First-principles data

HfO₂, Hf knock-on, monoclinic baddeleyite, a < b < c, β = 99°, bonded to 7 O, 192-atom supercell at 0 K, recoil along [0.39 -0.19 -1], 57° from pointing at a bonded neighbour, impact parameter 1.2 Å to the O atom 3.5 Å ahead
functional: r²SCAN molecular dynamics
remark: this method missed its lab check in oxides; may be off, as a trajectory didn't conserve energy well; from the kinematics of one head-on collision with a free atom
kinematic threshold energy Eth of incident H ions for any lasting lattice damage: 1840 eV
kinematic threshold energy Eth of incident He ions for any lasting lattice damage: 478 eV
kinematic threshold energy Eth of incident B ions for any lasting lattice damage: 190 eV
kinematic threshold energy Eth of incident F ions for any lasting lattice damage: 118 eV
kinematic threshold energy Eth of incident Ar ions for any lasting lattice damage: 68.6 eV
kinematic threshold energy Eth of incident As ions for any lasting lattice damage: 49.2 eV

alpha-Al₂O₃, Be_Al, charge +2, spin 3/2, about C3 symmetry, nucleus: Al with 6 O at 1.83 to 2.00 Å, 1.9 Å from the atom with the most spin, mean of 3 alike
functional: HSE06
remark: the isotropic part lacks core polarization
smallest-magnitude principal value of the ²⁷Al hyperfine tensor: -7.31 MHz
intermediate-magnitude principal value of the ²⁷Al hyperfine tensor: -8.56 MHz
²⁷Al principal hyperfine constant Aii (largest in magnitude): -8.93 MHz

Al₃GaP₄ (space group P-43m), Ge_Ga, ordered alloy
functional: HSE06
remark: this method missed its lab check on levels
PL band width W(300 K) for hole capture by the 0 state: 0.22 eV

amorphous InGaO_x (In/Ga = 2/1), O atom (bonded to 3 In; 3.59 Å from the defect) at an O vacancy (charge 0; the missing O was bonded to 1 In and 2 Ga; nearest metals Ga at 1.5 Å, In at 2.1 Å, Ga at 2.1 Å, In at 3.0 Å and In at 3.5 Å)
functional: LAK on r²SCAN geometries
remark: such values missed their lab check; a learned potential made the glass
nuclear quadrupole coupling constant C_Q of ¹⁷O: 5.37 MHz

AlN, B_Al–Zr_Al center, charge 0, spin 1/2, about C1 symmetry, nucleus: B with 4 N at 1.59 to 1.72 Å, part of the defect, 3.15 Å from the atom with the most spin
functional: PBEsol on HSE06 geometries
isotropic ¹¹B hyperfine coupling constant: 36.7 MHz
A_dip(¹¹B) (A∥ = A_iso + 2A_dip): 1.82 MHz
CQ(¹¹B): 0.51 MHz
spin-up minus spin-down electron count in the atom's Voronoi cell: 0.020 electrons

one additional Mo atom in an sp²-bonded amorphous BN network, charge state +2, EF at midgap, averaged over the lowest-energy site of each cell
functional: PBEsol on r²SCAN geometries
remark: not checked against measurements; the glass is a bond-switching model; the glass settled further in some cells; this method may prefer other sites
solution energy referenced to bulk Mo: 3.15 eV
E_sol (ref. free Mo atom): -3.97 eV

OZn, Cu_Zn–Li_Zn center, charge -1, spin 1/2, about Cs symmetry, nucleus: O with 1 Cu at 1.86 Å, 2 Zn at 1.94 Å and 1 Li at 2.03 Å, 1.86 Å from the atom with the most spin
functional: r²SCAN on HSE06 geometries
¹⁷O quadrupole coupling constant: 3.63 MHz
spin-up minus spin-down electron count in the atom's Voronoi cell: 0.155 electrons

a 4-atom W cluster on bare RuAl(110), lowest form found, unreacted with the surface
functional: r²SCAN+rVV10
remark: this method missed its lab check; the program warned about an electronic state; the slab's magnetism may be an artefact
energy per atom to break the cluster up completely into isolated adatoms on the surface: 0.29 eV
adatom detachment energy (one atom, final state an isolated adatom): 0.58 eV
E_form per atom (vs. bulk metal): 1.81 eV
mean adsorption energy per atom relative to free atoms (positive = exothermic): 6.54 eV
E_frag (2 + 2 atoms, fragments adsorbed): 0.54 eV

XeF₂ on clean β-Ga₂O₃(010), intact molecule, surface coverage 0.73 nm^-2
functional: r²SCAN+rVV10
remark: not checked against measurements; the surface is metastable, as it has a lower form; at best metastable, as a reacted form is lower in r2SCAN+rVV10
adsorption energy, negative when adsorption is favourable: -1.18 eV

HfZrO4 (space group Pc), Ta on Hf's site next to interstitial H, polar orthorhombic phase, Hf and Zr in alternate (001) planes, charge +1, spin 1/2, about C1 symmetry, nucleus: Hf with 7 O at 2.08 to 2.21 Å and 1 H at 2.44 Å, 3.85 Å from the atom with the most spin
functional: r²SCAN on HSE06 geometries
remark: hardly checked against measurements for such a metal; this charge is never the stable one; the isotropic part lacks core polarization
isotropic component of the ¹⁷⁷Hf hyperfine tensor: 2.98 MHz
axial part (A∥ − A_iso)/2 of the ¹⁷⁷Hf hyperfine tensor: 0.40 MHz

amorphous In-Ga-Zn-O (In:Ga:Zn = 5:1:6), O atom (neighbours Zn at 1.94 Å (which has 4 O), Zn at 2.08 Å (5 O), In at 2.12 Å (6 O)), quenched structure 7, no defects, broadening of 1 eV, energy axis shifted so the ZnO peak matches experiment
functional: r²SCAN with half a core hole
remark: not checked against measurements; a learned potential made the glass
O K-edge absorption cross section at the 1st of 5 peaks: 1.25 Mb
maximum cross-section σ_max of O K-edge absorption peak 2 of 5: 0.82 Mb
photoabsorption cross-section σ at the 3rd of 5 O K-edge peaks: 0.79 Mb
O K-edge XAS peak cross-section (peak 4 of 5): 0.45 Mb
O K-edge XAS peak cross-section (peak 5 of 5): 0.46 Mb

beryllium- and tin-codoped wurtzite AlN, with 25% and 25% of cation sites occupied, respectively, zero stress, single Al₂₄Be₁₂Sn₁₂N₄₈ SQS, homogeneous polarization switching via the nonpolar h-BN-like phase
functional: PBEsol
remark: not checked against measurements
polarisation switching barrier: 280.1 meV per formula unit
energy offset of the reversed-polarization state from the starting state, without dopant migration: 8.3 meV per formula unit
c-axis spontaneous polarization, half the polarization change on switching: 131.9 μC cm⁻²

amorphous InGaO_x (In/Ga = 1/2), Ga atom (neighbours O at 1.87, 1.92, 1.96 and 2.00 Å; H at 1.70 Å; nearest metal In at 3.05 Å; 1.7 Å from the defect) at an O vacancy with one H 2.7 Å away (charge -1; as H on metal; the missing O was bonded to 1 In and 2 Ga; the metals nearest to the vacant site are Ga at 0.8 Å, In at 2.3 Å, Ga at 2.8 Å, Ga at 3.2 Å and Ga at 3.5 Å)
functional: HSE06 on r²SCAN geometries
remark: such values missed their lab check; a learned potential made the glass; metals trap two of the electrons, and in HSE06 such forms are almost never as stable as charge +1
C_Q (e²qQ/h) of ⁷¹Ga: 29.5 MHz
electric field gradient asymmetry parameter: 0.06

AlI/NiAl(100) (Al-terminated)
functional: rev-vdW-DF2
remark: this method missed its lab check on binding energies
harmonic free energy of adsorption at 10 Pa and 200 °C: -1.51 eV
harmonic free energy of adsorption at 10 Pa and 300 °C: -1.26 eV
harmonic free energy of adsorption at 10 Pa and 400 °C: -1.02 eV

silicon (100) (clean p(2×2) buckled-dimer starting surface, added chlorine coverage 10.2 nm⁻²), one impact of a neutral 15 eV Ar atom, incident along the surface normal, impact point 0.1 Å from the centre of the widest gap among the topmost atoms, path 0.29 Å from Cl at 1.1 Å below the top and 0.60 Å from Si at 3.0 Å below the top, substrate at 0 K
functional: r²SCAN molecular dynamics
remark: not checked against measurements; one trajectory, not a mean
kinetic energy of the scattered Ar: 0.48 eV
retained energy fraction of reflected Ar: 3.2 %
θ_out of reflected Ar w.r.t. the surface normal: 39 °
total scattering angle of reflected Ar with respect to the incident beam direction: 141 °

atomic oxygen occupying a subsurface interstice of silicon/titanium-terminated Ti₅Si₃(0001), O coverage 4.2 atoms/nm² (2 per cell), most weakly bound atom at its most stable site 2.15–4.3 Å below the surface, the rest staying adsorbed
functional: RPBE on rescaled rev-vdW-DF2 geometries
remark: the same calculation in rev-vdW-DF2 missed its lab check on pure metals; run without spin, though it may be magnetic
energy with respect to surface-adsorbed O: -1.88 eV